bare Mo(110), reaction MoCp2H2 → MoH(C5H5)2* + H* (MoCp2H2 = bis(cyclopentadienyl)dihydridomolybdenum) at a full inhibitor layer of acetic acid (bound by AcOH → C2H3O* + O* + ½ H2; 3.9 per nm²), less one molecule per cell,, 1.54 nm² cell, gas at 10 Pa by transition-state theory on optB88-vdW//r2SCAN+rVV10 (remark: not checked against measurements; a higher saddle may lie on the way; an unconfirmed saddle; the inhibitors move aside, over an unknown barrier; with estimated vibrations) => Arrhenius activation energy of the reaction from the adsorbed state (250 °C) 0.92 eV, log10 of the rate constant of the reaction from the adsorbed state in s⁻¹ (250 °C) 4.3, log10 of the reverse rate constant in s⁻¹ (250 °C) 7.6, log10 of the reaction probability per collision (250 °C) -0.7
amorphous InGaZnO4 of low density (5.24 g/cm³), O atom (bonded to 1 In and 2 Ga at 1.87 to 2.07 Å), defect-free, quenched sample 6 by r2SCAN with semicore states (remark: such values missed their lab check; a learned potential made the glass) => quadrupole coupling C_Q of ¹⁷O 4.88 MHz
α-cristobalite SiO2(101) with 4.9 single silanols per nm², Cl atom (in Cl2Si; bonded to Si; one of 2 alike) of the adsorbed product of the step O-Si(nPr)Cl2* + H → O-SiCl2* + C3H8 (earlier: Si(nPr)Cl3 binds at O-H and loses Cl as HCl), coverage 0.61 per nm² by PBEsol ΔSCF on r2SCAN+rVV10 geometries (remark: not checked against measurements; the product may have lower forms) => core-level Cl 2p3/2 binding-energy shift (relative to Cl bonded to Si in gaseous Si(nPr)Cl3) -0.38 eV
Si(001) surface with a 2×1 surface unit cell and Cl termination, reaction Si2H6(g) + Cl* → SiH3* + SiH3Cl(g) (exchange with a surface group; the two bonds swap partners) at a surface Si atom, 2.36 nm² cell by r2SCAN+rVV10 => zero-point correction to the activation barrier (from the adsorbed state) -0.01 eV, zero-point correction to the transition-state energy (relative to the separated reactants) 0.01 eV, zero-point correction to the adsorption energy before reaction 0.02 eV, zero-point correction to the reaction energy (from the separated reactants to the separated products) 0.04 eV
amorphous indium-zinc oxide (1:3 In:Zn), O atom (bonded to 2 In and 2 Zn at 1.96 to 2.19 Å), defect-free, quenched sample 3 by r2SCAN (remark: such values missed their lab check; a learned potential made the glass) => quadrupole coupling C_Q of ¹⁷O -1.95 MHz, field-gradient asymmetry η 0.47
bare Ru(0001) surface, surface Ru atom (bonded to H and 9 Ru; level with the adsorbate-free surface's top heavy atom; one of 2 alike) beside reacted SiH2(NHtBu)2 (split into C8H21N2Si (on Ru) and H (on Ru)), coverage 0.63 per nm² by RPBE ΔSCF on r2SCAN+rVV10 geometries (remark: its lab check passed, but had no case like this; other products may be lower) => core-level Ru 3d5/2 binding energy (from the Fermi level, calibrated to one measured line) 279.67 eV, core-level Ru 3d5/2 binding-energy shift (relative to the substrate's own line) -0.33 eV
P21/c monoclinic phase of Hf0.5Zr0.5O2 with Cr dopants at 18.8% of cation sites and charge-neutralizing O vacancies at 4.69% of sites, stress-free, one quasi-random Hf13Zr13Cr6O61 cell by PBEsol (remark: not checked against measurements) => shortest edge of the pseudocubic cell 5.087 Å, middle edge of the pseudocubic cell 5.103 Å, longest edge of the pseudocubic cell 5.256 Å
isolated slab with 5 metal-atom layers built from bulk ferroelectric Pca21 ZrO2 in the (111) orientation, polar axis c, with 1 × (O replaced by N on the positive face and H⁺ added on the negative face) per 46 Å² cell by one-shot HSE06 on r2SCAN+rVV10 orbitals and geometries (remark: not checked against measurements; sensitive to the arrangement of H) => change in ionisation energy from the bare film (from the bulk band edge, mean of both faces) -0.80 eV
amorphous HfO2 film surface with an areal OH density of 6.7/nm², reaction C3H9OSi* + H* → C3H10OSi at a full inhibitor layer of hexamethyldisilazane (bound by SiMe3(NHSiMe3) + H* → SiC3H9* + SiC3H11N; 2.5 per nm²), 1.19 nm² cell by rev-vdW-DF2//r2SCAN+rVV10 (remark: r2SCAN+rVV10 missed its lab check on layers' densities and losses; one patch of a glass that a learned potential made) => activation barrier 0.73 eV, reaction energy (to the adsorbed products) 0.72 eV, reaction energy (to the separated products) 2.01 eV, desorption energy of the gaseous product 1.30 eV
addition reaction CrO2Cl2 + CH3OH → CrO(CH3O)(OH)Cl2 in the gas phase by transition-state theory with Eckart tunneling on r2SCAN-D4//ωB97X-D3(BJ) (remark: not checked against measurements; may be far slower at low pressure) => log10 of the rate constant in cm³ molecule⁻¹ s⁻¹ (100 °C, high-pressure limit) -28.1, log10 of the rate constant in cm³ molecule⁻¹ s⁻¹ (200 °C, high-pressure limit) -25.3, log10 of the rate constant in cm³ molecule⁻¹ s⁻¹ (300 °C, high-pressure limit) -23.4, log10 of the rate constant in cm³ molecule⁻¹ s⁻¹ (400 °C, high-pressure limit) -22.1
SiMe3F adsorbed on bare CoSi2(111), ending in a Si-Co-Si trilayer, coverage 0.91 per nm², intact by vdW-DF2 (remark: not checked against measurements) => adsorption energy (negative if bound) -0.34 eV
SiC [P63mc], N replacing C at an edge-type threading dislocation with an a-type Burgers vector, 4H polytype, Burgers vector 1/3⟨11-20⟩, line along [0001], glide plane (1-100), lowest core structure found, one defect per 10.1 Å of line by HSE06 on r2SCAN geometries (remark: the same calculation in r2SCAN missed its lab check in Si; may not be converged with the cell's size; a better reconstructed core would probably bind less) => binding energy to the dislocation (positive if they attract, Fermi level 0.97 eV above the valence band) 1.61 eV, binding energy to the dislocation (positive if they attract, Fermi level 1.89 eV above the valence band) 2.69 eV
gaseous AlMeI2, name: diiodo(methyl)aluminium by B2GP-PLYP-D3(BJ)//ωB97X-D3(BJ) (remark: not checked against measurements) => adiabatic electron affinity 1.15 eV, anion vertical detachment energy 2.12 eV
N dangling bond bonded to three Ga, close to the interface of SiO2 on polar GaN faces, 0.8 Å into the GaN from interface 2, the N face, (000-1), of GaN against SiO2, total charge +1, reaction: N-H + H on an anion → bare N + H2 by HISS (remark: one path at one site in one model; not checked against measurements) => energy of the initial state relative to the neutral dangling bond alone, H2 in the gas and a hole at the valence edge of GaN -5.53 eV
single Ir atom on freestanding monolayer 1H-WSe2 with one W and three adjacent Se atoms removed from the upper face, where it lands from above by r2SCAN+rVV10 (remark: this method missed its lab check) => height above the sheet's mid-plane -0.03 Å
gaseous AsH2Ph, name: phenylarsine by B2GP-PLYP-D3(BJ)//ωB97X-D3(BJ) (remark: not checked against measurements) => vertical ionization energy 9.23 eV, adiabatic ionization energy 8.41 eV
rutile TiO2 [P42/mnm], As on Ti's site by DD-RSH-CAM (remark: this method missed its lab check) => highest stable charge 1 e, lowest stable charge -1 e
amorphous In-Ga-Zn oxide (In:Ga:Zn = 2:1:2), In atom (neighbours O at 2.09, 2.14 and 2.15 Å; nearest metal Ga at 2.95 Å; 1.79 Å from the defect) with the most spin in its sphere at an O vacancy holding one H (charge 0; as H on metal; the missing O was bonded to 2 In and 1 Ga; nearest metals Ga at 1.6 Å, In at 1.8 Å, In at 3.2 Å, Ga at 3.2 Å and Zn at 3.5 Å) by HSE06 on r2SCAN geometries (remark: not checked against measurements; a learned potential made the glass; this method's Ga and In couplings were 30 to 70% too small in two measured radicals; the isotropic part lacks core polarization; this form is never the stable one in HSE06) => isotropic ¹¹⁵In hyperfine coupling 5637 MHz, principal ¹¹⁵In hyperfine value (smallest in size) 5530 MHz, principal ¹¹⁵In hyperfine value (middle in size) 5535 MHz, principal ¹¹⁵In hyperfine value (largest in size) 5845 MHz
C2H4 adsorbed on Si-terminated ZrSi2(021) (axes c < a < b) by detailed balance with unit sticking on r2SCAN+rVV10//rev-vdW-DF2 (remark: the same calculation in rev-vdW-DF2 missed its lab check on binding energies) => log10 of the desorption rate constant in s⁻¹ (200 °C) 1.9, log10 of the desorption rate constant in s⁻¹ (300 °C) 4.5, log10 of the desorption rate constant in s⁻¹ (400 °C) 6.3
one Se atom on free-standing pristine hexagonal bilayer SiO2, where it lands by HSE06-D3(BJ) on r2SCAN+rVV10 geometries => net spin moment 2 μB, theoretical gap between the filled and empty levels at Γ (in a periodic sheet of 84 atoms) 1.90 eV
CoAl [Pm-3m], self-supporting film (orientation (111), thickness 3.02 nm), 37 atomic layers, both faces Al-terminated, 300 K, current along [10-1], by projection on atomic spheres by PBEsol => share of the ballistic conductance (layer 19 from the top, Al) 0.2 %
dissociation step *CHCHCHCHC → *CHCHCHC + *CH on the (111) facet of Rh by optB88-vdW//rev-vdW-DF2 (remark: the same calculation in rev-vdW-DF2 missed its lab check) => activation barrier from the adsorbed reactant 1.14 eV
the gas-phase dissociation CoCp⁻ → Co + Cp⁻ by ωB97M-V//ωB97X-D3(BJ) (remark: not checked against measurements; unsure, as CCSD(T) disagrees; a structure keeps a stray imaginary mode) => dissociation energy at 0 K 1.94 eV
HBr adsorbed on Ge(100)-(2×1), with one OH and one H on each dimer, and every OH on the same side of the row, coverage 0.78 per nm², reacted: split into Br (unbound) and H (on O), 1 Br-H bond opened by HSE06-D3//r2SCAN+rVV10 (remark: not checked against measurements; other products may be lower) => reactive adsorption energy from the gas (negative if exothermic) -1.00 eV